formula  space group  system  method  remark  result
SnPb5Se4S2  P2/m  -  HSE  -  mass density 7.563 g cm⁻³; average nearest-neighbor distance ⟨dNN⟩ 3.016 Å; cell parameter a 7.444 Å; lattice constant b 4.298 Å; c-axis lattice parameter 10.53 Å; lattice parameter β (conventional cell) 90.04 degrees
BaN6  P21/m  -  HSE  -  calculated smallest direct gap 5.122 eV
Ni4Pt4Fe(110) surface  I4/mmm  d_slab = 11.1 Å  DFT-LDA  -  density of electronic states g(E) within roughly 0.2 eV on either side of the Fermi level 1.225 states/eV per atom; electron spin polarization in an energy window around EF -32.55 %; largest local spin magnetic moment μ_spin 2.844 μ_B
HfTi2Ga2  P4/mbm  Hg substituting for Ga, 12.5% Hg  r²SCAN  doubtful: the cells may differ in a second way, such as a distortion that only some of them made, so their differences needn't come from the stated change  cell parameter a 7.296 Å; c-axis lattice parameter 3.264 Å; average of the 11 shortest interatomic distances from the doping site 2.907 Å; lattice volume change on a per-atom basis 1.726 %
Hf2TiNi2  C2/m  -  r²SCAN  -  density of electronic states g(E) within roughly 0.4 eV on either side of the Fermi level 1.000 states/eV per atom
NiRuCaSi2  I-4m2  substitutional Na on the Ca site, 1-in-5 replacement  r²SCAN  -  cell parameter a 3.966 Å; c-axis lattice parameter 10.05 Å; average of the 16 shortest interatomic distances from the doping site 3.141 Å; lattice volume change on a per-atom basis -0.561 %
Mg4Y3Cu2  C2/m  -  PET-OMAD-S (machine-learned potential)  -  V/N 23.2 Å^3/atom
PtCo  -  (001) film, thickness of about 7 Å, with substitution of the outermost Pt by Pd  r²SCAN  -  WF 4.91 eV
In3YN4  Pm-3m  -  r²SCAN  -  density of electronic states g(E) within roughly 0.4 eV on either side of the Fermi level 0.149 states/eV per atom
Nb2Te3(110) surface  P2_1/m  d_slab = 9.5 Å  HISS  -  VBM depth below vacuum 4.20 eV
ordered TiTa0.75Nb0.25C2  C2/m  -  r2SCAN+SOC  -  E_f -0.94 eV atom⁻¹
double perovskite PtNiLa2O6  -  -  HSE  -  calculated bandgap energy 3.40 eV
ScGe2TaO8  I-4m2  neutral Ge vacancy (site 1 of 2), 24-atom cell  HSE  -  calculated maximum bandgap in the neighbourhood of the Fermi energy 2.428 eV; calculated ε(lowest unoccupied) − ε(highest occupied) 2.022 eV; net spin magnetization integrated over the cell 4 μ_B
Se8Te3O  C2  -  rev-vdW-DF2  -  optical reflectivity at a wavelength of 589 nm 57.52 %; RI at 589 nm 4.537; optical constant k at λ = 589 nm 3.472; RI at 193 nm 1.277; optical constant k at λ = 193 nm 1.248
ZnHf2Si  P-1  substitutional Ni on the Si site, 1-in-8 replacement  r²SCAN  -  cell parameter a 3.735 Å; lattice constant b 5.327 Å; c-axis lattice parameter 7.552 Å; average of the 9 shortest interatomic distances from the doping site 2.665 Å; lattice volume change on a per-atom basis -0.135 %
MgZr6Sn  P-6m2  Ga substituting for Sn, 1 in 6  HSE  -  density of electronic states g(E) within roughly 0.4 eV on either side of the Fermi level 0.678 states/eV per atom
potassium monophosphide(100) surface  P2_12_12_1  d_slab = 9.0 Å  HSE  -  calculated bandgap energy 0.40 eV
Al4Mg8Ba  I4/mmm  substitutional Au on the Mg site (10-fold site), 1-in-32 replacement  HSE  -  density of electronic states g(E) within roughly 0.4 eV on either side of the Fermi level 0.328 states/eV per atom
SnAg2Ba2(010) surface  C2/c  d_slab = 12.6 Å  PET-MAD-S 1.6 (machine-learned potential)  -  surface energy per unit area 0.68 J m-2
Ag3InSn2  Cmcm  -  PET-MAD-S 1.6 (machine-learned potential)  -  bulk modulus K 55 GPa
Ti3Ta2C5  R-3m  substitutional Ge on the C site (next to 6 Ti), 1-in-20 replacement  MACE-MPA-0 (machine-learned potential)  -  ΔE_sub 2.97 eV
TaMoNiAl  F-43m  (110) surface, 10.8 Å film  HSE  -  calculated bandgap energy 0.00 eV
AgSr4(010) surface  Fdd2  d_slab = 7.5 Å  r²SCAN  -  WF 2.56 eV
AgAuMn(100) surface  I4mm  d_slab = 6.6 Å  GGA-PBEsol  -  surface energy per unit area 1.53 J m-2